| Crystal | Symmetry | Case | Method | Calculated energy band gap [eV] | measured |
|---|---|---|---|---|---|
| Ag2 Pb2 Se3 | C2/m | - | DD-PBE0 | 0.63 | - |
| Mg1 S3 Zn2 | Pmn2₁ | - | vdW-DF-cx+U | 2.75 | - |
| Mo1 Ni1 Pt1 V1 | Pmmm | - | DFT-r2SCAN | 0.00 | - |
| Hg1 Te1 | P6₃/mmc | at the lattice parameters of PbTe | DFT (LDA) | 0.00 | unstrained Hg1 Te1 (zincblende, F-43m): band gap = 0.0 eV (298 K, zero-gap, direct) |